Calculated properties

compound, symmetry, method, result
BeGeAsP, I2₁2₁2₁, r2SCAN, dE_g/dT due to thermal expansion at 300 K 0.01 meV/K; lattice expansion contribution to the zero-point renormalization of the band gap 10 meV; ΔE_g(300 K) from thermal expansion (incl. zero-point) 11 meV
NaBa₃NbO₆, R3̄c, r2SCAN, temperature coefficient of the band gap at 300 K -0.78 meV/K; energy gap shift due to zero-point motion -541 meV; band-gap renormalisation ΔE_g at T = 300 K -667 meV; temperature-induced bandgap shift from 0 K to 300 K -126 meV; average electronic permittivity ε_el 4.00
Ge₂SeS, P2₁/m, r2SCAN, fixed-lattice el-ph contribution to dE_g/dT at 300 K -0.25 meV/K; constant-volume zero-point band-gap renormalisation -60 meV; electron-phonon renormalization of the band gap at 300 K (fixed lattice) -109 meV